First-principles data

We ran r²SCAN+U on γ-CoV2O6 (110) and found that its surface energy is 0.6 J/m2.
When orthorhombic Ti2ZnGa3 (151) (space group Cmmm) is calculated with r2SCAN meta-GGA, the surface energy is 1.6 J/m2.
When monoclinic Ba3Mg2Bi4 (401) (space group C2/m) is calculated with r²SCAN+rVV10, the surface energy is 0.6 J/m2.
When triclinic Zr7O11N2 (2-11) (space group P1) is calculated with r2SCAN meta-GGA, the surface energy is 1.2 J/m2.
We ran r²SCAN+rVV10 on tetragonal MgIn2SnAs4 (110) (space group I-42m) and found that its surface energy is 0.7 J/m2.
When triclinic ScTi9N9 (110) (space group P-1) is calculated with r2SCAN meta-GGA, the surface energy is 1.6 J/m2.
We ran r2SCAN meta-GGA on spinel MnSc2Se4 (100) and found that its surface energy is 0.6 J/m2.
When monoclinic Zn2Sn2AsP3 (31-1) (space group C2) is calculated with r2SCAN meta-GGA (remark: may be polar), the surface energy is 0.9 J/m2.
We ran r²SCAN+rVV10 on cubic Hg3BeSe4 (210) (space group P-43m) and found that its surface energy is 0.4 J/m2.
When hexagonal Ti2GeN (20-21) (space group P6_3/mmc) is calculated with r2SCAN meta-GGA, the surface energy is 1.6 J/m2.
When orthorhombic InO (011) (space group Pbca) is calculated with r2SCAN meta-GGA (remark: perhaps lowered by a distortion), the surface energy is 0.9 J/m2.
When orthorhombic Ca3Bi2O7 (510) (space group Cmc2_1) is calculated with r²SCAN+rVV10 (remark: perhaps lowered by a distortion), the surface energy is 0.9 J/m2.
We ran r2SCAN meta-GGA on rhombohedral K2BrCl (10-14) (space group R-3m) and found that its surface energy is 0.1 J/m2.
When orthorhombic LiNiSnO4 (001) (space group Imma) is calculated with r2SCAN meta-GGA (remark: may be polar), the surface energy is 1.1 J/m2.
When the (001) surface of Sn3Ge (space group P-4m2) is calculated with r²SCAN+rVV10, the surface energy is 0.8 J/m2.
When antiperovskite La3InO (100) is calculated with r2SCAN meta-GGA, the surface energy is 0.9 J/m2.
When rhombohedral Sc4ZrN4 (10-17) (space group R-3m) is calculated with r2SCAN meta-GGA, the surface energy is 1.5 J/m2.
When orthorhombic V2FeSi (110) (space group Ama2) is calculated with r2SCAN meta-GGA, the surface energy is 2.5 J/m2.
When rhombohedral Y2Al3Si (10-14) (space group R-3m) is calculated with r2SCAN meta-GGA, the surface energy is 1.4 J/m2.
We ran r2SCAN meta-GGA on tetragonal Fe2Pt (116) (space group I4_1/amd) and found that its surface energy is 2.0 J/m2.
When the (110) surface of CaTlBi2 (space group P4/mmm) is calculated with r²SCAN+rVV10, the surface energy is 0.6 J/m2.
When triclinic Fe4Ni3 (-211) (space group P-1) is calculated with r²SCAN+rVV10, the surface energy is 2.6 J/m2.
We ran r2SCAN meta-GGA on tetragonal Ti4TaAl3 (110) (space group I4/mcm) and found that its surface energy is 2.0 J/m2.
When the (2-1-16) surface of Zn2InSbO6 (space group R3) is calculated with r2SCAN meta-GGA (remark: may be polar), the surface energy is 1.5 J/m2.